Computed values

Q: What does PBEsol give for the TlGaTe$_2$(101) surface [I4/mcm, No. 140] (7.9-Å-thick slab)?
A: The surface energy γ is 0.4 J m-2.

Task: estimate the PBEsol result for the InAlSb$_2$(11-20) surface [R3m, No. 160] (6.7-Å-thick slab).
Answer: surface energy γ 0.6 J m-2